DFT results

TiCoCuAl [P4mm] | WC | density of states within about 0.2 eV of the Fermi energy: 0.697 states/eV per atom | mean Fermi velocity ⟨vF⟩: 3.023 10⁵ m/s
Ga2AlP3 [Cmc2_1] | PET-OMat-S (machine-learned potential) | cell volume per atom: 20.9 Å³ per atom
Cs2RbCo2F9 [P63/mmc] | r²SCAN | total magnetic moment per atom: 0.57 μ_B/atom
K2VNbO6 [P4/mmm] | PBEsol | E_f: -2.41 eV/atom